Compound; Space group; Method; Lowest zone-center optical phonon frequency (negative if imaginary) [cm⁻¹]
zirconium nickel silicide (Zr₂NiSi₂); Immm; r²SCAN; 146.2